DFT results

An N atom (bonded to 2 C and Hf; N-C 1.45 Å, N-Hf 2.05 Å; one of 2 alike) of intact adsorbed Hf(NMe2)4 on Ru(0001) with 1 ML of H in fcc sites (adsorbed at an areal density of 0.99/nm²) was studied in r²SCAN ΔSCF on r²SCAN+rVV10 geometries (remark: not checked against measurements; partly dissociated, with a bond stretched by over 18%; a bond of the surface opens), where its N 1s core-level shift in the initial-state approximation, referenced to N bonded to 2 C and Hf in gaseous tetrakis(dimethylamido)hafnium and vacuum-aligned by adding the adsorbate-free surface's work function equals 1.30 eV. Within r²SCAN ΔSCF on r²SCAN+rVV10 geometries, an N atom (in H5N2, which has no bond to the surface; bonded to 3 H and N; donating 2 H bonds to O) of reacted N2H4 (turned into H5N2 (with H from the slab, with no bond to the surface)) on O-terminated TiN(111) (1 ML of O on the sites of the next N layer, with H on one third of the O atoms) (adsorbed at an areal density of 1.08/nm²) (remark: its lab check passed, but had no case like this; an idealized termination; other products may be lower) is found to have a ΔBE_initial(N 1s) vs. substrate peak of 3.49 eV. An N atom (bonded to 2 C and Hf) of intact adsorbed Hf(NMe2)4 on bare W(110) (coverage 0.88 per nm²) was studied in r²SCAN ΔSCF on r²SCAN+rVV10 geometries (remark: not checked against measurements; at best metastable, as a reacted form is lower), where its N 1s core-level shift in the initial-state approximation, referenced to N bonded to 2 C and Hf in gaseous tetrakis(dimethylamido)hafnium and vacuum-aligned by adding the adsorbate-free surface's work function equals 1.71 eV. An N atom (in C6H18HfN3; bonded to 2 C and Hf; one of 2 alike) of the adsorbed product of the step Hf(NMe2)4 → Hf(NMe2)3* + NMe2* on adsorbate-free Al(111) (adsorbed at an areal density of 0.91/nm²) was studied in r²SCAN ΔSCF on r²SCAN+rVV10 geometries (remark: not checked against measurements; the product may have lower forms), where its N 1s core-level shift in the initial-state approximation, referenced to N bonded to 2 C and Hf in gaseous tetrakis(dimethylamido)hafnium and vacuum-aligned by adding the adsorbate-free surface's work function equals 1.22 eV. An N atom (in N2O; bonded to N and O) of reacted N2O (turned into CH3N2O (with CH3 from the slab, on Si)) on α-cristobalite SiO2(101) surface with 4.9 Si-CH3 groups per nm² (adsorbed at an areal density of 0.61/nm²) was studied in r²SCAN ΔSCF on r²SCAN+rVV10 geometries (remark: not checked against measurements; other products may be lower), where its initial-state part of the N 1s shift (relative to N bonded to N and O in gaseous N2O) equals -3.12 eV. Within r²SCAN ΔSCF on r²SCAN+rVV10 geometries, an N atom (bonded to O and N, and to Si of the surface) of intact adsorbed N2O on Si(100)-p(2×2) (clean, buckled dimers) (adsorbed at an areal density of 0.85/nm²) (remark: not checked against measurements; at best metastable, as a reacted form is lower) is found to have an initial-state part of the N 1s shift (relative to N bonded to N and O in gaseous N2O) of -1.42 eV. An N atom (bonded to 1 H at 1.02 Å and 3 Si at 1.79 to 1.91 Å; 3.4 Å from the defect's centre; 3.2 Å into the amorphous Si3N4 from the interface at the metal face (0001) of Al0.25Ga0.75N) at an N vacancy (charge 0; spin moment 1 μB; 3.4 Å into the amorphous Si3N4 from the interface at the metal face (0001) of Al0.25Ga0.75N) in a stack of Si3N4 on polar-face Al0.25Ga0.75N was studied in PBEsol ΔSCF on HSE06 geometries (remark: atoms' shifts narrowly missed their lab check; one small model of the interface; includes this model's interface dipole), where its ΔE_init(N 1s) relative to the mean binding energy inside defect-free Al0.25Ga0.75N equals 1.41 eV and its core-hole relaxation part of the N 1s chemical shift with respect to the mean line inside the defect-free Al0.25Ga0.75N equals 0.84 eV. Within PBEsol ΔSCF on HSE06 geometries, an N atom (bonded to 1 Al at 1.87 Å and 3 Ga at 1.94 to 1.97 Å; 3.3 Å from the defect's centre; 6.1 Å into the Al0.25Ga0.75N from the interface at the N face (000-1) of Al0.25Ga0.75N) at an N vacancy (charge 0; spin moment 1 μB; 6.1 Å into the Al0.25Ga0.75N from the interface at the N face (000-1) of Al0.25Ga0.75N) in a stack of Al2O3 film on the Al0.25Ga0.75N(0001) substrate (remark: atoms' shifts narrowly missed their lab check; one small model of the interface; the glass has partly ordered) is found to have an initial-state term of ΔEB(N 1s) relative to the same atom in the defect-free model of -0.13 eV and a contribution of final-state screening to the nitrogen 1s XPS shift compared with the same atom without the defect of -0.14 eV. Within r²SCAN ΔSCF on r²SCAN+rVV10 geometries, an N atom (bonded to 2 C and Si, and to Al of the surface; one of 2 alike) of intact adsorbed SiH(NMe2)3 on bare NiAl(110) (coverage 1.08 per nm²) (remark: not checked against measurements; at best metastable, as a reacted form is lower) is found to have an initial-state part of the N 1s shift (relative to N bonded to 2 C and Si in gaseous SiH(NMe2)3, after adding the adsorbate-free surface's work function) of 3.16 eV. A surface N atom (bonded to 2 Si, and to C of the adsorbate; 0.4 Å below the adsorbate-free surface's top heavy atom) beside intact adsorbed CO on bare β-Si3N4 (0001) surface (adsorbed at an areal density of 0.67/nm²) was studied in r²SCAN ΔSCF on r²SCAN+rVV10 geometries (remark: its lab check passed, but had no case like this; the surface is metastable, as it has a lower form), where its ΔBE_initial(N 1s) vs. substrate peak equals 1.47 eV. An N atom (in C5H15N2Si; bonded to 2 C and Si) of reacted SiMe2(NMe2)2 (split into C5H15N2Si (on Mo) and CH3 (on Mo)) on adsorbate-free Mo(110) (adsorbed at an areal density of 0.89/nm²) was studied in r²SCAN ΔSCF on r²SCAN+rVV10 geometries (remark: not checked against measurements; other products may be lower), where its initial-state part of the N 1s shift (relative to N bonded to 2 C and Si in gaseous SiMe2(NMe2)2, after adding the adsorbate-free surface's work function) equals 1.40 eV. The Al–N complex (AlGe–NGe) in diamond-cubic germanium in Fd-3m (at the measured lattice, charge 0, atom: N with 1 Al at 2.01 Å and 3 Ge at 2.11 to 2.12 Å, part of the defect) was studied in r²SCAN ΔSCF (remark: such values missed their lab check; one k-point can split like atoms by about 0.3 eV), where its initial-state component of the N 1s XPS chemical shift, referenced to nitrogen substituting for germanium in the -1 charge state equals 1.47 eV. Within r²SCAN ΔSCF on r²SCAN+rVV10 geometries, an N atom (bonded to 2 C and Ta; N-C 1.46 Å, N-Ta 2.04 Å; one of 3 alike) of intact adsorbed Ta(NMe2)5 on adsorbate-free (111) surface of CoSi2 with Si/Co/Si as its top three atomic layers (adsorbed at an areal density of 0.91/nm²) (remark: not checked against measurements; at best metastable, as a reacted form is lower) is found to have an initial-state part of the N 1s shift (relative to N bonded to 2 C and Ta in gaseous Ta(NMe2)5, 1.44, 1.45 and 2.03 Å from its heavy neighbours, after adding the adsorbate-free surface's work function) of 2.33 eV.